## As2Se3, sheet, +1.6% biaxial strain in its plane
r²SCAN results
remark: doubtful: it relaxed to a cell whose proportions differ from the given one's by over 8%
frequency of the lowest Γ-point optical mode (negative values denote imaginary frequencies): 25.59 cm-1

## trigonal Al1 As1 Ga1 Sb1 in P3m1, #156
PET-MAD-S 1.6 (machine-learned potential) results
frequency of the lowest Γ-point optical mode (negative values denote imaginary frequencies): 61.55 cm-1

## trigonal Br4 In1 Na1 in P3m1, #156, -1.5% uniaxial deformation along [11-20]
SevenNet-l3i5+D3(BJ) (machine-learned potential) results
frequency of the lowest Γ-point optical mode (negative values denote imaginary frequencies): 39.46 cm-1

## wurtzite AlN, biaxial ε∥ = -0.8%, (0001) plane
LDA results
frequency of the lowest Γ-point optical mode (negative values denote imaginary frequencies): 234.8 cm-1

## tetragonal C3 Ge1 Pb4 in P-4m2, #115
PET-OMAD-S (machine-learned potential) results
frequency of the lowest Γ-point optical mode (negative values denote imaginary frequencies): 38.98 cm-1

## orthorhombic ordered Ta0.5Nb0.5P in Imm2, #44, biaxial ε∥ = +3%, (001) plane
rev-vdW-DF2 results
frequency of the lowest Γ-point optical mode (negative values denote imaginary frequencies): 141.1 cm-1

## trigonal Al4 S2 Se1 Te1 in P3m1, #156, under biaxial strain of +1.5% in the (0001) plane, other dimensions fixed
PBE+D3(BJ) results
frequency of the lowest Γ-point optical mode (negative values denote imaginary frequencies): 23.73 cm-1

## monoclinic C6 Nb1 Ta3 Ti2 in Pm, #6
SevenNet-l3i5 (machine-learned potential) results
frequency of the lowest Γ-point optical mode (negative values denote imaginary frequencies): 92.17 cm-1

## Re3Mn3Pt2 in Amm2
PET-OMat-S (machine-learned potential) results
frequency of the lowest Γ-point optical mode (negative values denote imaginary frequencies): 99.16 cm-1

## PbSiP2 in P3m1, at 4 GPa
LDA results
frequency of the lowest Γ-point optical mode (negative values denote imaginary frequencies): 42.83 cm-1

## HfSiC2 in P3m1
PBEsol results
frequency of the lowest Γ-point optical mode (negative values denote imaginary frequencies): 22.53 cm-1

## cubic perovskite SrTiO3, under 8 GPa
PBE results
remark: doubtful
frequency of the lowest Γ-point optical mode (negative values denote imaginary frequencies): 56.15 cm-1

## monoclinic Cu2 H2 O1 S1 in Pm, #6, biaxial ε∥ = +1.6%, (001) plane
PBE results
remark: doubtful
frequency of the lowest Γ-point optical mode (negative values denote imaginary frequencies): -42.82 cm-1

## orthorhombic Ga1 Ta1 in Cmmm, #65, -1.5% uniaxial deformation along [010]
MACE-MPA-0 (machine-learned potential) results
frequency of the lowest Γ-point optical mode (negative values denote imaginary frequencies): 67.57 cm-1

## TiMo in Cmmm, -2.4% uniaxial strain along [010], other dimensions held
SevenNet-l3i5 (machine-learned potential) results
frequency of the lowest Γ-point optical mode (negative values denote imaginary frequencies): 113.2 cm-1

## RbPbF3 in Pm-3m, at 2 GPa
LDA results
frequency of the lowest Γ-point optical mode (negative values denote imaginary frequencies): -124.3 cm-1

## monoclinic ordered Hf0.5Ti0.5B in P21/m, #11
PET-OMat-S (machine-learned potential) results
frequency of the lowest Γ-point optical mode (negative values denote imaginary frequencies): 150.6 cm-1

## trigonal ordered Ga0.75Al0.25As in P3m1, #156
PBEsol results
frequency of the lowest Γ-point optical mode (negative values denote imaginary frequencies): 49.70 cm-1

## trigonal La1 O6 Sc1 Y2 in P3m1, #156
MACE-MPA-0 (machine-learned potential) results
frequency of the lowest Γ-point optical mode (negative values denote imaginary frequencies): 61.90 cm-1

## tetragonal Al1 Ga1 La2 Se6 in P4/mmm, #123
MACE-MPA-0 (machine-learned potential) results
frequency of the lowest Γ-point optical mode (negative values denote imaginary frequencies): -89.09 cm-1

## Hg2CdSeTe2 in Imm2
PET-OMat-S (machine-learned potential) results
frequency of the lowest Γ-point optical mode (negative values denote imaginary frequencies): 22.44 cm-1

## trigonal Bi1 Ga1 Li2 O4 in P-3m1, #164
PBEsol results
frequency of the lowest Γ-point optical mode (negative values denote imaginary frequencies): -135.1 cm-1

## trigonal Mg1 S1 Se1 Zn1 in P3m1, #156, biaxial ε∥ = +2.4%, (0001) plane
PBEsol results
frequency of the lowest Γ-point optical mode (negative values denote imaginary frequencies): 69.22 cm-1
average ε∞: 5.569
direction-averaged n(0): 2.360

## trigonal Mg2 O4 Si1 in P-3m1, #164
r²SCAN results
frequency of the lowest Γ-point optical mode (negative values denote imaginary frequencies): 155.4 cm-1